Calculated properties

DFT (r2SCAN) predicts that the H_i–C_O complex in alpha-Al2O3 [R-3c, #167] (overall spin moment 0 μB when the defect charge is +3, 1 μB when it is +2, metastable arrangement when it is +2) (remark: it has rearranged away from the named sites; one charge is never the lowest (negative U); this method missed its lab check) has a transition level above valence band (+3/+2) of 1.77 eV and a transition level below conduction band (+3/+2) of 5.38 eV. hybrid DFT (HSE06) predicts that interstitial Mo in MgZnSe2 [P-4m2] (an ordered alloy) (remark: a lower state may be missing; less sure for a partly filled d or f shell; the host's gap may be too narrow; this method missed its lab check) has a transition level above valence band (+3/+2) of 0.81 eV, a transition level below conduction band (+3/+2) of 2.14 eV, a transition level above valence band (+2/+1) of 1.61 eV, a transition level below conduction band (+2/+1) of 1.34 eV, a transition level above valence band (+1/0) of 2.57 eV and a transition level below conduction band (+1/0) of 0.38 eV. r2SCAN with HSE06 band edges + a polaron self-interaction correction predicts that Zr_Ga in GaAl3P4 [P-43m, #215] (ordered phase of the alloy) (remark: less sure for a partly filled d or f shell; this method missed its lab check) has a transition level above valence band (+1/0) of 1.63 eV and a transition level below conduction band (+1/0) of 0.68 eV. G₀W₀@r2SCAN + r2SCAN relaxation energies gives Re_Mg in MgZn3Se4 [P-43m, #215] (ordered phase of the alloy) (remark: spin-orbit coupling matters here, and is left out; less sure for a partly filled d or f shell; the host's gap may be too narrow; not converged with the cell's size; not checked against measurements) a transition level above valence band (+2/+1) of 1.04 eV. DD-RSH-CAM gives Mo_i in Si2CN4 [Aea2, #41] (remark: a lower state may be missing; less sure for a partly filled d or f shell; this method missed its lab check) a transition level above valence band (+3/+2) of 1.48 eV, a transition level below conduction band (+3/+2) of 5.98 eV, a transition level above valence band (+2/0) of 3.43 eV, a transition level below conduction band (+2/0) of 4.03 eV, a transition level above valence band (0/-1) of 4.48 eV and a transition level below conduction band (0/-1) of 2.98 eV. DFT (r2SCAN) predicts that the V_O–V_O complex in low quartz (SiO2) (overall spin moment 1 μB when the defect charge is +3, 0 μB when it is +2, metastable arrangement when it is +2) (remark: one charge is never the lowest (negative U); an unsure charge correction; this method missed its lab check) has a transition level above valence band (+3/+2) of 1.15 eV and a transition level below conduction band (+3/+2) of 5.45 eV. HISS predicts that O_i in monoclinic ZrO2 (spin magnetic moments of 1 and 0 μB in charge states +1 and 0, respectively) (remark: one charge is never the lowest (negative U); this method missed its lab check) has a transition level above valence band (+1/0) of 1.40 eV and a transition level below conduction band (+1/0) of 4.74 eV. DD-r2SCAN gives the S_O–N_O complex in β-Ga2O3 (global-minimum configuration found for each charge state) (remark: its two charges lie on unlike sites or axes; not checked against measurements) a transition level above valence band (+3/+1) of 1.89 eV, a pressure coefficient of the transition level's height above the valence band (+3/+1) of -5 meV/GPa and a pressure coefficient of the transition level's depth below the conduction band (+3/+1) of 50 meV/GPa. hybrid DFT (HSE06) predicts that the Y_Hf–C_O complex in m-HfO2 (global-minimum configuration found for each charge state) (remark: not checked against measurements) has a transition level above valence band (+3/+2) of 2.63 eV, a pressure coefficient of the transition level's height above the valence band (+3/+2) of -24 meV/GPa and a pressure coefficient of the transition level's depth below the conduction band (+3/+2) of 24 meV/GPa. hybrid DFT (HSE06) predicts that Bi_Ga in Ga3AlP4 [P-43m, #215] (ordered phase of the alloy) (remark: spin-orbit coupling matters here, and is left out) has a transition level above valence band (+2/+1) of 0.59 eV, a transition level below conduction band (+2/+1) of 1.70 eV, a transition level above valence band (+1/0) of 1.12 eV and a transition level below conduction band (+1/0) of 1.17 eV. HISS gives the S_C–Ge_Si complex in 4H-SiC (hexagonal-site C plus hexagonal-site Si, spin moment 1 μB at q = +1, 0 μB at q = 0) (remark: the pair isn't bound at some charges; this method missed its lab check) a transition level above valence band (+1/0) of 3.18 eV and a transition level below conduction band (+1/0) of 0.50 eV. HISS gives the Fe_i–B_Si complex in c-Si (spin magnetic moments of 4 and 3 μB in charge states +1 and 0, respectively) (remark: this method missed its lab check) a transition level above valence band (+1/0) of 0.21 eV and a transition level below conduction band (+1/0) of 1.21 eV. hybrid DFT (HSE06) gives Pb_Al in Ga7AlAs8 [F-43m, #216] (ordered phase of the alloy) (remark: spin-orbit coupling matters here, and is left out; this method missed its lab check) a transition level above valence band (+1/0) of 1.44 eV and a transition level below conduction band (+1/0) of 0.04 eV. HSE06 on r2SCAN geometries predicts that an extra La atom in densified amorphous SiO2 (mean over cells' lowest sites) (remark: not checked against measurements; the glass is a bond-switching model) has a transition level above valence band (+3/+1) of 3.50 eV. DD-r2SCAN gives S on Ge's site next to interstitial F in diamond-cubic Ge [Fd-3m] (in its lowest form at each charge) a transition level above valence band (+1/-1) of 0.65 eV, a pressure coefficient of the transition level's height above the valence band (+1/-1) of -1 meV/GPa and a pressure coefficient of the transition level's depth below the conduction band (+1/-1) of 50 meV/GPa. r2SCAN with HSE06 band edges gives Pb_Zn in cubic ZnSe (remark: spin-orbit coupling matters here, and is left out; the host's gap may be too narrow) a transition level above valence band (+2/+1) of 0.36 eV, a transition level below conduction band (+2/+1) of 2.06 eV, a transition level above valence band (+1/0) of 0.96 eV and a transition level below conduction band (+1/0) of 1.46 eV. DFT (r2SCAN) gives the C_i–Ge_C complex in C [Fd-3m, #227] (global-minimum configuration found for each charge state) (remark: the spin is unsure) a transition level above valence band (+1/0) of 0.43 eV, a pressure coefficient of the transition level's height above the valence band (+1/0) of 1 meV/GPa and a pressure coefficient of the transition level's depth below the conduction band (+1/0) of 4 meV/GPa. r2SCAN with HSE06 band edges + a hydrogenic model with r2SCAN's band mass gives Sc_Ba in tetragonal BaTiO3 [P4mm, #99] (remark: the perfect host is probably unstable at 0 K; less sure for a partly filled d or f shell; the host's gap is unsure; this method missed its lab check) a transition level above valence band (+1/0) of 3.31 eV and a transition level below conduction band (+1/0) of 0.00 eV. hybrid DFT (HSE06) gives the N_O–Al_Si complex in Si2N2O [Cmc21, #36] (global-minimum configuration found for each charge state) (remark: the pair may not be bound; not checked against measurements) a transition level above valence band (0/-1) of 1.47 eV, a pressure coefficient of the transition level's height above the valence band (0/-1) of 5 meV/GPa and a pressure coefficient of the transition level's depth below the conduction band (0/-1) of 53 meV/GPa. hybrid DFT (HSE06) gives C on N's site next to a vacancy of N in β-Si3N4 [P63/m] (on the N site with 3 Si neighbours at a mean 1.73 Å and the N site with 3 Si neighbours at a mean 1.74 Å, net spin 1 μB at charge +1 and 0 μB at charge 0, in a metastable form at charge +1) (remark: one charge is never the lowest (negative U)) a transition level above valence band (+1/0) of 0.99 eV and a transition level below conduction band (+1/0) of 4.78 eV. r2SCAN with HSE06 band edges gives Ba_Zn in zinc-blende ZnS [F-43m, #216] (remark: the host's gap may be too narrow) a transition level above valence band (+1/0) of 0.35 eV and a transition level below conduction band (+1/0) of 3.03 eV. PBEsol on r2SCAN geometries predicts that an excess Ni atom in non-crystalline Zr2Al2O7 (lowest-energy site per supercell, averaged over supercells) (remark: not checked against measurements; a learned potential made the glass) has a transition level above valence band (+3/+2) of 0.75 eV and a transition level above valence band (+2/+1) of 1.55 eV. hybrid DFT (HSE06) gives the Zn_Sn–Sb_Sn complex in rutile SnO2 [P42/mnm, #136] (global-minimum configuration found for each charge state) (remark: not checked against measurements) a transition level above valence band (+1/0) of 0.49 eV, a pressure coefficient of the transition level's height above the valence band (+1/0) of -4 meV/GPa and a pressure coefficient of the transition level's depth below the conduction band (+1/0) of 59 meV/GPa. DD-r2SCAN gives Be on Ga's site next to a vacancy of Ga in wurtzite GaN [P63mc] (in its lowest form at each charge) (remark: the spin is unsure; not checked against measurements) a transition level above valence band (-1/-2) of 2.03 eV, a pressure coefficient of the transition level's height above the valence band (-1/-2) of 1 meV/GPa and a pressure coefficient of the transition level's depth below the conduction band (-1/-2) of 36 meV/GPa.